A surface O atom (bonded to 2 H and Hf; donating an H bond to O; 0.2 Å below the adsorbate-free surface's top heavy atom) beside intact adsorbed MoO2Cl2 on hydroxylated m-HfO$_{2}$($\bar{1}$11) surface with terminal OH, bridging OH and H$_{2}$O coverages of 2.3, 2.3 and 2.3 nm⁻² (coverage 0.76 × 10¹⁴ cm⁻²) was studied in HSE06 ΔSCF on r2SCAN+rVV10 geometries (remark: its lab check passed, but had no case like this; a bond of the surface opens), where its core-level O 1s binding energy (from the vacuum level of the adsorbate-free surface, calibrated to one measured line) equals 538.45 eV and its core-level O 1s binding-energy shift (relative to the substrate's own line) equals 3.73 eV.